DFT results

[PBEsol ΔSCF on r2SCAN+rVV10 geometries] bare θ-TaN(0001), ending in Ta, surface Ta atom (bonded to H and 3 N; level with the adsorbate-free surface's top heavy atom; one of 2 alike) beside reacted hexafluoroacetylacetone (enol) (split into C5HF6O2 (on Ta) and H (on Ta)), coverage 1.12 per nm² (remark: its lab check passed, but had no case like this; the surface is metastable, as it has a lower form; other products may be lower): Ta 4f7/2 BE shift from the substrate signal = -0.57 eV
[HSE06 ΔSCF on r2SCAN+rVV10 geometries] bare monoclinic-phase HfO2 (001) substrate, Ta atom (bonded to 5 Cl, and to O of the surface) of intact adsorbed TaCl5, surface coverage 0.95 nm⁻² (remark: not checked against measurements; the surface is metastable, as it has a lower form; at best metastable, as a reacted form is lower; less sure for a transition metal in a compound): XPS chemical shift of Ta 4f7/2 vs. Ta bonded to 5 Cl in TaCl5(g) = -1.19 eV
[HSE06 ΔSCF on r2SCAN+rVV10 geometries] bare (0001) face of beta-Si3N4, Ta atom (bonded to 5 N, and to N of the surface) of intact adsorbed Ta(NMe2)5, surface coverage 0.67 nm⁻² (remark: not checked against measurements; the surface is metastable, as it has a lower form; at best metastable, as a reacted form is lower; less sure, as electrons probably drifted into a level that the hole pulls down; less sure for a transition metal in a compound): core-level Ta 4f7/2 binding-energy shift relative to Ta bonded to 5 N in gaseous Ta(NMe2)5 = 2.09 eV
[PBEsol ΔSCF on r2SCAN+rVV10 geometries] bare monoclinic-phase ZrO2 (-111) substrate, Ta atom (in C12H29N3Ta; bonded to 3 N, and to O of the surface) of reacted Ta(NtBu)(NEt2)3 (split into C12H29N3Ta (on O and Zr) and C4H10N (on Zr)), surface coverage 0.56 nm⁻² (remark: not checked against measurements; other products may be lower; less sure for a transition metal in a compound): core-level Ta 4f7/2 binding-energy shift (relative to Ta bonded to 4 N in gaseous Ta(NtBu)(NEt2)3) = 1.11 eV
[r2SCAN ΔSCF on r2SCAN+rVV10 geometries] dimerized (100) surface of Si0.5Ge0.5 with (2×1) periodicity and one hydrogen atom adsorbed on each dimer atom, Ta atom (bonded to H and 5 Cl) of intact adsorbed TaCl5, surface coverage 0.82 nm⁻² (remark: not checked against measurements; one random arrangement of the alloy; less sure, as electrons probably drifted into a level that the hole pulls down; less sure for a transition metal in a compound): XPS chemical shift of Ta 4f7/2 vs. Ta bonded to 5 Cl in TaCl5(g) = -2.35 eV, Ta 4f7/2 final-state shift (screening part only) vs. Ta bonded to 5 Cl in TaCl5(g) = -1.72 eV
[PBEsol ΔSCF on r2SCAN+rVV10 geometries] a-Ta2O5 functionalized with OH at 4.7 groups/nm², Ta atom (in C8H20N2OTa; bonded to 2 N and O, and to O of the surface) of the adsorbed product of the step O-Ta(NtBu)(NEt2)2* + H2O → O-Ta(NtBu)(NEt2)(OH)* + HNEt2 (earlier: Ta(NtBu)(NEt2)3 binds at O-H and loses NEt2 as HNEt2), surface coverage 0.79 nm⁻² (remark: not checked against measurements; one small patch, and a learned potential made the glass; the surface is metastable, as it has a lower form; the product may have lower forms; less sure for a transition metal in a compound): core-level Ta 4f7/2 binding-energy shift (relative to Ta bonded to 4 N in gaseous Ta(NtBu)(NEt2)3) = 0.64 eV
[PBEsol ΔSCF on r2SCAN+rVV10 geometries] clean (111) surface of iridium, Ta atom (in C8H24N4Ta; bonded to 4 N, and to 2 Ir of the surface) of the adsorbed product of the step Ta(NMe2)5 → Ta(NMe2)4* + NMe2*, surface coverage 0.98 nm⁻² (remark: not checked against measurements; the product may have lower forms; less sure for a transition metal in a compound): core-level Ta 4f7/2 binding-energy shift (relative to Ta bonded to 5 N in gaseous Ta(NMe2)5, after adding the adsorbate-free surface's work function) = 0.59 eV